Calculated properties

rhombohedral Co-Pd-Ni compound Co2PdNi4 [R-3m] was studied in PBEsol, where its elastic stiffness constant C13 equals 125.0 GPa, its elastic stiffness constant C33 equals 413.6 GPa, its elastic stiffness constant C44 equals 93.37 GPa, its maximum site-projected spin moment equals 1.800 μ_B, its ν_VRH equals 0.294 and its longitudinal wave velocity of the polycrystalline aggregate equals 6.147 km s⁻¹.
Within rVV10, rhombohedral lithium hafnium chloride [R-3] is found to have an elastic stiffness constant C13 of 7.21 GPa, an elastic stiffness constant C33 of 28.37 GPa, an elastic stiffness constant C44 of 5.99 GPa and a ν_VRH of 0.269.
tetragonal Mn-Ni compound MnNi2 [I4_1/amd] was studied in PBEsol, where its elastic stiffness constant C13 equals 148.8 GPa, its elastic stiffness constant C33 equals 269.0 GPa, its elastic stiffness constant C44 equals 131.2 GPa, its maximum site-projected spin moment equals 3.088 μ_B, its ν_VRH equals 0.288 and its longitudinal wave velocity of the polycrystalline aggregate equals 6.066 km s⁻¹.
Within PBEsol, rhombohedral Ge4S2SeTe [R3m] is found to have an elastic stiffness constant C13 of 29.97 GPa, an elastic stiffness constant C33 of 56.94 GPa, an elastic stiffness constant C44 of 37.46 GPa, a ν_VRH of 0.243, a longitudinal wave velocity of the polycrystalline aggregate of 4.083 km s⁻¹ and a polycrystalline shear wave velocity of 2.379 km s⁻¹.
Within PBEsol, trigonal rubidium sodium rhodium chloride Rb2NaRhCl6 [P-3m1] is found to have an elastic stiffness constant C13 of 2.37 GPa, an elastic stiffness constant C33 of 21.08 GPa, an elastic stiffness constant C44 of 3.83 GPa, a ν_VRH of 0.245, a longitudinal wave velocity of the polycrystalline aggregate of 2.563 km s⁻¹ and a polycrystalline shear wave velocity of 1.490 km s⁻¹.
tetragonal Ta-Pt compound TaPt [P4/mmm] was studied in PBEsol, where its elastic stiffness constant C13 equals 192.0 GPa, its elastic stiffness constant C33 equals 463.8 GPa, its elastic stiffness constant C44 equals 169.7 GPa, its ν_VRH equals 0.294, its longitudinal wave velocity of the polycrystalline aggregate equals 4.760 km s⁻¹ and its polycrystalline shear wave velocity equals 2.571 km s⁻¹.
Within PBEsol, rhombohedral Cr2Ti2CN3 [R-3m] is found to have an elastic stiffness constant C13 of 188.1 GPa, an elastic stiffness constant C33 of 475.6 GPa, an elastic stiffness constant C44 of 187.4 GPa, a maximum site-projected spin moment of 1.420 μ_B, a ν_VRH of 0.255 and a longitudinal wave velocity of the polycrystalline aggregate of 9.144 km s⁻¹.
Within PBEsol, tetragonal Co-Cu-Ga compound Co4CuGa5 [P4/mmm] is found to have an elastic stiffness constant C13 of 153.8 GPa, an elastic stiffness constant C33 of 216.8 GPa, an elastic stiffness constant C44 of 104.8 GPa, a maximum site-projected spin moment of 0.307 μ_B, a ν_VRH of 0.329 and a longitudinal wave velocity of the polycrystalline aggregate of 5.394 km s⁻¹.